Calculated properties

beta-niobium subnitride (space group P-31m), (11-20) surface, 7.8 Å film / GGA-PBE / surface energy σ: 2.90 J m⁻²
eta-Sn4Au (space group Ccce), (001) surface, 10.0 Å film / GGA-PBEsol / surface energy σ: 0.69 J m⁻²
Nb4TiN5 (space group I4/mmm), (110) surface, 6.6 Å film / PET-MAD-S 1.6 (machine-learned potential) / surface energy σ: 1.22 J m⁻²
orthorhombic TiZrHfN3 (space group Imm2), (010) surface, 4.4 Å film / PET-MAD-S 1.6 (machine-learned potential) / surface energy σ: 1.50 J m⁻²
hexagonal InTi (space group P-6m2), (11-20) surface, 7.7 Å film / GGA-PBE / surface energy σ: 0.99 J m⁻²
orthorhombic GaIn2As2Sb (space group Imm2), (100) surface, 8.6 Å film / MACE-MPA-0 (machine-learned potential) / surface energy σ: 0.44 J m⁻²
trigonal V2CaAs2 (space group P-3m1), (11-20) surface, 3.9 Å film / GGA-PBEsol (remark: doubtful: it includes the strain energy of another functional's geometry) / surface energy σ: 1.31 J m⁻²
tetragonal In2PAs (space group I-42d), (110) surface, 8.4 Å film / GGA-PBEsol / surface energy σ: 0.61 J m⁻²